DFT results

amorphous InGaZnO4 of low density (5.24 g/cm³), Ga atom (bonded to 4 O; 3.17 Å from the defect) at an O vacancy holding two H (charge +2; as one H on metal and a hydroxyl; the missing O was bonded to 2 In and 1 Ga; nearest metals Ga at 1.8 Å, In at 2.3 Å, In at 2.4 Å, Ga at 3.2 Å and In at 3.4 Å) / LAK on r2SCAN geometries (remark: such values missed their lab check; a learned potential made the glass; the sign means little, as η is near 1) / ⁷¹Ga quadrupolar coupling constant C_Q: 15.8 MHz
amorphous In-Ga-Zn-O (In:Ga:Zn = 2:2:1), Ga atom (bonded to 4 O; 3.25 Å from the defect) at interstitial H (charge -1; as a hydroxyl; nearest metals Ga at 2.3 Å, In at 2.4 Å, In at 2.4 Å, Zn at 2.5 Å and Ga at 2.5 Å) / HSE06 on r2SCAN geometries (remark: such values missed their lab check; a learned potential made the glass; it may ionize in a larger cell; metals trap two of the electrons, and in HSE06 such forms are almost never as stable as charge +1) / ⁷¹Ga quadrupolar coupling constant C_Q: -8.1 MHz
amorphous In-Ga-Zn oxide (In:Ga:Zn = 1:3:2), Ga atom (bonded to 4 O; 3.15 Å from the defect) at an O vacancy holding two H (charge 0; as two H on metals; the missing O was bonded to 2 Ga and 1 Zn; nearest metals Ga at 1.9 Å, Ga at 2.0 Å, Zn at 2.2 Å, Ga at 3.1 Å and Ga at 3.2 Å) / HSE06 on r2SCAN geometries (remark: such values missed their lab check; a learned potential made the glass) / ⁷¹Ga quadrupolar coupling constant C_Q: -9.6 MHz
amorphous form of Ga₂O₃, Ga atom (bonded to 5 O; 3.48 Å from the defect) at an O vacancy holding one H (charge +1; as H on metal; the missing O was bonded to 3 Ga; nearest metals Ga at 1.7 Å, Ga at 1.9 Å, Ga at 2.5 Å, Ga at 3.1 Å and Ga at 3.5 Å) / LAK on r2SCAN geometries (remark: such values missed their lab check; a learned potential made the glass) / ⁷¹Ga quadrupolar coupling constant C_Q: -14.7 MHz
amorphous In-Ga-Zn-O (In:Ga:Zn = 2:1:1), Ga atom (bonded to 4 O; 3.65 Å from the defect) at an O vacancy (charge 0; the missing O was bonded to 1 In, 1 Ga and 1 Zn; nearest metals Ga at 1.5 Å, In at 1.7 Å, Zn at 2.0 Å, Ga at 3.1 Å and Zn at 3.5 Å) / LAK on r2SCAN geometries (remark: such values missed their lab check; a learned potential made the glass) / ⁷¹Ga quadrupolar coupling constant C_Q: 8.3 MHz
amorphous In-Ga oxide (In:Ga = 3:1), Ga atom (bonded to 4 O; 3.62 Å from the defect) at interstitial H (charge -1; as a hydroxyl; nearest metals In at 2.4 Å, In at 2.5 Å, In at 2.6 Å, Ga at 2.9 Å and In at 2.9 Å) / r2SCAN (remark: such values missed their lab check; a learned potential made the glass; it may ionize in a larger cell; metals trap two of the electrons, and in HSE06 such forms are almost never as stable as charge +1) / ⁷¹Ga quadrupolar coupling constant C_Q: 22.8 MHz / electric field gradient asymmetry parameter: 0.74
amorphous Ga-Zn mixed oxide with a molar Ga-to-Zn ratio of 2:1, Ga atom (bonded to 4 O at 1.80 to 1.94 Å), quenched sample no. 2, free of defects / HSE06 on r2SCAN geometries (remark: such values missed their lab check; a learned potential made the glass) / ⁷¹Ga quadrupolar coupling constant C_Q: -28.9 MHz
amorphous In-Ga-Zn-O (In:Ga:Zn = 1:1:2), Ga atom (bonded to 5 O; 3.97 Å from the defect) at an O vacancy (charge +2; the missing O was bonded to 1 In, 1 Ga and 2 Zn; nearest metals Zn at 1.7 Å, In at 2.3 Å, Ga at 2.5 Å, Zn at 3.1 Å and Zn at 3.3 Å) / HSE06 on r2SCAN geometries (remark: such values missed their lab check; a learned potential made the glass; includes a lasting rearrangement of the glass) / ⁷¹Ga quadrupolar coupling constant C_Q: -11.4 MHz